Computed values

According to r2SCAN, CuRhO2 in P63/mmc (at 300 K) has a lattice thermal conductivity (a) of 85 W/(m K), a lattice thermal conductivity (b) of 85 W/(m K) and a lattice thermal conductivity (c) of 91 W/(m K).
At the r2SCAN level, Ca5SnS6 in C2/m shows an isochoric specific heat at 298 K of 0.545 J/(g K).
At the r2SCAN+SOC level, electrons as charge carriers in CdZnTe2 in Cm shows a Seebeck coefficient at 600 K (doping 1e+18 per cm³) of -303 μV/K, a Seebeck coefficient at 600 K (doping 1e+19 per cm³) of -132 μV/K and a Seebeck coefficient at 600 K (doping 1e+20 per cm³) of -55 μV/K.
At the r2SCAN+rVV10 level, Ba2ZnBiP in P2_1/m shows a formation energy of -1.0 eV per atom.
At the r2SCAN+SOC level, electrons as charge carriers in Hg3SeS2 in Cmc2_1 (remark: The undoped crystal's own electrons and holes change the coefficient by 10 μV/K or more up to 10¹⁸ per cm³ at 300 K, up to 10¹⁹ at 600 K and up to 10¹⁹ at 900 K, and the second set's often at heavier doping and lower temperature too. Those values hang on the gap, and on giving electrons and holes the same relaxation time. r2SCAN can close a real gap. HSE06 gives these bands a gap of 0.23 eV) shows a highest power factor over relaxation time (300 K) of 0.59 ×10¹⁰ W/(m K² s), a highest power factor over relaxation time (600 K) of 2.1 ×10¹⁰ W/(m K² s) and a highest power factor over relaxation time (900 K) of 4.3 ×10¹⁰ W/(m K² s).
According to r2SCAN+rVV10, rock-salt MnTe in Fm-3m has an isochoric specific heat at 298 K of 0.267 J/(g K).
At the HSE06 level, CdC2O2N2H6I2 in P-1 shows an electronic permittivity of 3.09, a refractive index of 1.76, a birefringence of 0.120, a reflectance below the gap of 0.076 and an electronic polarisability of 22.1 Å³ per formula unit.
At the r2SCAN level, Gd3Bi2O8 in Cm shows an energy above hull of 98 meV/atom, a cohesive energy of 5.62 eV/atom, a density of 8.34 g/cm³ and a formation energy with spin-orbit coupling of -2.523 eV/atom.
At the HSE06+SOC level, electrons in Cu3TaTe4 in P-43m shows a Seebeck coefficient at 600 K (doping 1e+18 per cm³) of -694 μV/K, a Seebeck coefficient at 600 K (doping 1e+19 per cm³) of -496 μV/K, a Seebeck coefficient at 600 K (doping 1e+20 per cm³) of -298 μV/K and a Seebeck coefficient at 600 K (doping 1e+21 per cm³) of -110 μV/K.
According to r2SCAN+SOC, electrons as charge carriers in LaZr2F11 in Ibam has a Seebeck coefficient at 600 K (doping 1e+18 per cm³) of -747 μV/K, a Seebeck coefficient at 600 K (doping 1e+19 per cm³) of -548 μV/K, a Seebeck coefficient at 600 K (doping 1e+20 per cm³) of -350 μV/K and a Seebeck coefficient at 600 K (doping 1e+21 per cm³) of -151 μV/K.
According to r2SCAN and r2SCAN+rVV10, HgGa2Se2 in R-3m has a static dielectric constant of 9.
At the r2SCAN level, CoCr2Se3S in Cm (temperature: 600 K) shows a lattice thermal conductivity of 1.8 W/(m K), an isotopically pure lattice thermal conductivity of 1.8 W/(m K), a lattice thermal conductivity in 100 nm grains of 1.5 W/(m K), a lattice thermal diffusivity of 0.83 mm²/s, an isochoric heat capacity of 2.21 MJ/(m³ K) and a heat capacity weighted anharmonic linewidth percent of frequency of 3.7.
At the HSE06+SOC level, LaMgAuP2 in P3m1 shows a undoped Seebeck coefficient (a, 600 K) of 146 μV/K, a undoped Seebeck coefficient (a, 900 K) of 104 μV/K, a undoped Seebeck coefficient (c, 600 K) of -249 μV/K and a undoped Seebeck coefficient (c, 900 K) of -134 μV/K.
According to r2SCAN+U, La2NiPtO6 in P2_1/c (temperature: 600 K) has a lattice thermal conductivity within one 100 nm grain (a) of 2.1 W/(m K), a lattice thermal conductivity within one 100 nm grain (b) of 1.9 W/(m K) and a lattice thermal conductivity within one 100 nm grain (c) of 2.0 W/(m K).
According to HSE06+SOC, electrons as charge carriers in BaIn in Cmcm has a Seebeck coefficient at 300 K (doping 1e+18 per cm³) of 3 μV/K, a Seebeck coefficient at 300 K (doping 1e+19 per cm³) of 3 μV/K, a Seebeck coefficient at 300 K (doping 1e+20 per cm³) of 2 μV/K and a Seebeck coefficient at 300 K (doping 1e+21 per cm³) of -15 μV/K.
According to r2SCAN, MnGaCr4S8 in F-43m (at 300 K) has a frequency below which heat is carried (50%) of 60 cm-1 and a frequency below which heat is carried (90%) of 150 cm-1.